DFT results

According to r²SCAN, P on In's site next to a vacancy of In in zinc-blende InP (space group F-43m) (charge -1, Cs symmetry, local vibrational mode: the 6th highest of 10 found about its light atoms, mostly of atoms other than the defect's P, in a phonon gap) (remark: its lab check passed, but had no case like this; further local modes may be missing) has a vibrational frequency in the harmonic approximation of 274 cm-1.
At the r²SCAN+rVV10 level, the reaction S-S + HBr → S-Br + H-S of one molecule with one S-S bond in vitreous GeS2 (at one 2.06 Å bond picked as typical, with the attacked S bonded to 1 S and 1 Ge, and the leaving S to 1 S and 1 Ge at an angle of 94° to the bond, with the molecule beside it, before it reacts) (remark: a learned potential made the glass) shows a distance d between the S at the site of attack and the leaving S of 2.06 Å, a distance from the molecule-derived Br to the attacked S site of 4.01 Å, a d(Br_molecule–H_transferred) of 1.44 Å and a distance between the leaving-group sulfur and the transferring hydrogen of 4.38 Å.
At the HSE level, B on the Si site in hafnon (HfSiO4) (spin magnetic moments of 2 and 1 μB in charge states +1 and 0, respectively) (remark: the same atoms are lower as another defect) shows a trap level Et − Ev (+/0) of 0.66 eV and a donor ionization energy (+/0) of 6.58 eV.
According to RPBE on r²SCAN+rVV10 geometries, the short-circuited TaC(111)/Pca2_1-ZrO2(001)/TaC(111) heterostructure with each electrode terminated by its C plane (tFE = 8 cation layers, B1-TaC strained to the FE lattice, abrupt monodomain model, P vs. cubic fluorite) (remark: not checked against measurements; an electrode reconstructed) has a normal component of the electric field within the film (negative if directed against the polarisation) of 2.1 MV/cm.
At the rev-vdW-DF2 level, the band of the bend of CH bonded to two C (mixed with the C-O stretch of O bonded to C and Ir; the higher in wavenumber of 2 such; 2 modes per cell) at the reacting site after the step Si-H* + Ir(acac)3 → Si-Ir(acac)2* + Hacac on Si(100)-(2×1), with one H on each dimer atom (1.2 nm² cell) (remark: the product may have lower forms) shows an intensity-weighted average harmonic wavenumber of 1183 cm-1.
At the r²SCAN+rVV10 on rev-vdW-DF2 geometries level, an ordered monolayer of the sulfonic acid C4H10O3S (R-SO3H → RSO3* + H*, R = butyl, H* on a surface anion) on β-Ga2O3, clean (010) surface (molecules packed at 4.37 per nm², 3 to a cell) (remark: this kind of calculation missed its lab check; such changes were mostly too negative) shows a work function shift relative to the uncoated surface, from the vacuum potential step in the absence of band bending of -1.11 eV.
At the ωB97M-V/SMD//B3LYP-D4 level, the fifth transition state in the aqueous cleavage of the Ti-O bond of Ti(OH)3-OSi(OH)3 (a cluster model of a silicate of Ti) by H2O2 (keeping its O-O bond) (3 further explicit waters, etchant at 1 mol/L, a path on which the metal first binds the new group; at this point: Ti-O breaks) shows a Ti–O(leaving group) Wiberg bond index of 0.13, a q_IAO(central Ti) of 1.46 e and an intrinsic atomic orbital (IAO) charge of the departing oxygen of -0.89 e.
According to r²SCAN on HSE06 geometries, the B–Li complex (B_{Si}–Li_{i}) in α-quartz SiO2 (charge -1, spin 1/2, about C1 symmetry, nucleus: O with 2 Si at 1.60 to 1.75 Å and 1 Li at 2.09 Å, 1.75 Å from the atom with the most spin) (remark: this charge is never the stable one; in a test radical the isotropic part was over 25% off the all-electron value) has a ¹⁷O Fermi contact term of -209 MHz and a uniaxial hyperfine constant b of the oxygen-17 nucleus (A∥ = a + 2b) of -14.5 MHz.
At the HSE06 on r²SCAN geometries level, an O atom (bonded to 2 Ga and 1 Zn at 1.82 to 1.99 Å) in a-Ga-Zn-O (cation ratio Ga:Zn = 5:1) (sample 5, generated by quenching, no defect introduced) (remark: such values missed their lab check; a learned potential made the glass) shows a ¹⁷O quadrupolar coupling constant C_Q of 5.74 MHz.
At the r²SCAN level, a Zn atom (bonded to 4 O; 3.47 Å from the defect) (the higher in shift of 2 such) at an O vacancy (charge 0; the missing O was bonded to 2 Ga and 2 Zn; nearest metals Ga at 1.5 Å, Ga at 1.6 Å, Zn at 2.5 Å, Zn at 2.8 Å and Zn at 3.3 Å) in amorphous oxide with a metal composition of In:Ga:Zn = 1:1:4 (remark: not checked against measurements; a learned potential made the glass; includes a lasting rearrangement of the glass; with the core hole its sign may differ) shows an initial-state Zn 1s binding energy relative to the average for zinc in the defect-free film of 0.04 eV and an initial-state zinc 1s core-electron binding energy minus that of the same atom without the defect of -0.09 eV.
At the r²SCAN ΔSCF on r²SCAN+rVV10 geometries level, a Ru atom (in a molecule with no bond to the surface; bonded to 10 C) of intact adsorbed (2,4-dimethylpentadienyl)(ethylcyclopentadienyl)ruthenium on non-crystalline Al2O3 carrying 7.2 OH per nm² of surface (surface coverage 0.90 nm⁻²) (remark: not checked against measurements; one small patch, and a learned potential made the glass; the surface is metastable, as it has a lower form; less sure for a transition metal in a compound) shows a core-level Ru 3d5/2 binding-energy shift (relative to Ru bonded to 10 C in gaseous Ru(EtCp)(dmpd)) of -0.20 eV, an initial-state part of the Ru 3d5/2 shift (relative to Ru bonded to 10 C in gaseous Ru(EtCp)(dmpd)) of 0.46 eV and a final-state (screening) part of the Ru 3d5/2 shift (relative to Ru bonded to 10 C in gaseous Ru(EtCp)(dmpd)) of -0.66 eV.
According to PBE0-D3(BJ) on r²SCAN+rVV10 geometries, one Ar atom in vitreous WO3 (lowest-energy interstitial site of one cell, centre 3.17 Å from the nearest pristine host atom, shortest contact with the host Ar···O 3.24 Å) (remark: not checked against measurements; a learned potential made the glass; its cells are open ones, with large voids) has an energy of solution from the gas phase (negative if energetically favourable) of -0.26 eV.
According to HSE06-D3(BJ)//r²SCAN+rVV10, the etch step *TiCl3 + HCl(g) → *TiCl3-Cl + H (on 1 Cl) (HCl splitting its H-Cl bond; once the site has reacted with 3 HCl) on bare anatase TiO2(001) surface (1.28 nm² surface cell) (remark: not checked against measurements; a barrierless path may exist; a higher saddle may lie on the way; other bonds change too; the product isn't quite the equation's; the saddle covers only a later part of the step; the saddle covers only part of the step; the surface is metastable, as it has a lower form) has a reverse reaction barrier of 0.33 eV.
According to r²SCAN, cleavage through a sheet of interstitial H in the (111) plane of C (space group Fd-3m) (36.48 H per nm² or 2 per primitive cell of the plane, neutral cell, cut between atomic planes 1.54 Å apart, with H on the relaxed surface after cleaving) (remark: may be a surface state) has an ionization energy from the highest occupied level of the H-containing surface of 3.61 eV.
According to r²SCAN, an O atom (bonded to 3 In; 3.06 Å from the defect) at an O vacancy holding one H (charge -1; as H on metal; the missing O was bonded to 2 In and 1 Ga; nearest metals Ga at 1.6 Å, In at 1.6 Å, In at 2.8 Å, Ga at 3.2 Å and Zn at 3.5 Å) in amorphous oxide with a metal composition of In:Ga:Zn = 2:1:2 (remark: not checked against measurements; a learned potential made the glass; it may ionize in a larger cell; metals trap two of the electrons, and in HSE06 such forms are almost never as stable as charge +1; without the cell's charged background, about 0.2 eV higher per unit of positive charge; with the core hole its sign may differ) has an initial-state O 1s binding energy relative to the average for oxygen in the defect-free film of 0.04 eV and an initial-state oxygen 1s core-electron binding energy minus that of the same atom without the defect of 0.37 eV.
According to HSE, polar orthorhombic (Pca21) HfO2 with La on 12.5% of the cation sites and compensating vacancies on 3.12% of the O sites, with the dopants filling adjacent cation planes in turn, normal to the polar phase's c axis (stress-free, Hf28La4O62 cell) (remark: not checked against measurements; the polar phase is strongly distorted) has an average high-frequency dielectric constant ε∞ of 4.36.
According to HSE, the Sc–W complex (Sc_{Hf}–W_{Hf}) in monoclinic HfO2 (space group #14) (charge 0, spin 1/2, about C1 symmetry, nucleus: Hf with 7 O at 2.04 to 2.29 Å, 3.39 Å from the atom with the most spin) (remark: hardly checked against measurements for such a metal; the isotropic part lacks core polarization) has a ¹⁷⁷Hf A-tensor eigenvalue of smallest magnitude of 5.36 MHz, a principal component of A(¹⁷⁷Hf) with the second-largest magnitude of 6.04 MHz and a ¹⁷⁷Hf principal hyperfine coupling constant (largest in magnitude) of 7.90 MHz.
At the RPBE ΔSCF on r²SCAN+rVV10 geometries level, an S atom (in OS; bonded to O, and to O and Ir of the surface) of reacted SOCl2 (split into ClOS (on Ir and O) and Cl (on Ir)) on Ir(111) surface with a 1/4 ML (2×2) oxygen overlayer in fcc hollow sites (surface coverage 0.98 nm⁻²) (remark: not checked against measurements; other products may be lower) shows a S 2p3/2 CLS after adding the surface's pre-adsorption work function (ref. S bonded to O and 2 Cl in SOCl2 gas) of -3.36 eV.
At the r²SCAN+rVV10 level, Al-substituted polar orthorhombic HfO2 with Al on 12.5% of cation sites and 3.12% of the O sites vacant to compensate it ((001)-oriented film at -2% epitaxial strain, biaxial, one Hf28Al4O62 special quasirandom structure, uniform switching in which polar layers become spacers and vice versa) (remark: not checked against measurements; a more distorted form of the stress-free polar phase is lower) shows a polarization reversal barrier of 18.3 meV per formula unit, an E_reversed − E_initial (dopants fixed in place) of -26.5 meV per formula unit and a switched charge density along c divided by two (Ps) of 35.1 μC/cm2.
At the optB88-vdW//rev-vdW-DF2 level, HCO adsorbed on Rh(111) precovered with 1.9 acac per nm² (1.57 nm² cell, acac: acetylacetonate) (remark: the same calculation in rev-vdW-DF2 missed its lab check on clean surfaces) shows a reaction energy to form it from the gases CH4, H2O and H2 of 1.18 eV.
At the HSE level, Y on Zr's site next to a vacancy of O in HfZrO4 (space group Pc) (on the O site with 1 Hf + 2 Zr neighbours at a mean 2.11 Å, net spin 1 μB at charge +2 and 0 μB at charge +1) (remark: such values missed their lab check) shows a ħω_eff, charge state q = +2, along the +2/+1 configuration coordinate of 27 meV, a lattice relaxation energy in charge state +1, starting from the relaxed structure of charge state +2 of 1.48 eV, a Huang-Rhys parameter for charge state +1, from the relaxed geometry of charge state +2 of 42, a ħω_eff, charge state q = +1, along the +2/+1 configuration coordinate of 31 meV and an emission linewidth at 0 K for electron capture by the +2 charge state of 0.61 eV.
According to r²SCAN, an O atom (bonded to 2 In and 2 Zn at 1.96 to 2.54 Å) in amorphous oxide with a metal composition of In:Ga:Zn = 1:1:2 (sample 7, generated by quenching, no defect introduced) (remark: such values missed their lab check; a learned potential made the glass) has a ¹⁷O quadrupolar coupling constant C_Q of 1.98 MHz and an electric field gradient asymmetry parameter of 0.45.
At the LDA on r²SCAN+rVV10 geometries level, a shorted metal-ferroelectric-metal structure of Pca2_1 HfO2(001) with W(110) as top and bottom electrodes (8 cation planes thick, bcc W strained to fit the film, abrupt single-domain model, polarization counted from cubic fluorite, with 1 O added for each outermost cation at its top interface, at the top electrode) (remark: the same calculation in r2SCAN+rVV10 missed its lab check; includes any change in the interface's bonding) shows a Φn(P away from electrode) − Φn(P toward electrode) of 0.27 eV.
According to r²SCAN+rVV10//rev-vdW-DF2, the reaction Al(acac)(CH3)2* → Al(CH3)2* + acac* on Ni(111) (acac: acetylacetonate) (remark: the same calculation in rev-vdW-DF2 missed its lab check; a pose with a barely broken bond is lower; DFT didn't follow the whole path; the top lies below the separated reactants or products) has a forward barrier Ea,fwd, referenced to the adsorbed reactant of 0.77 eV.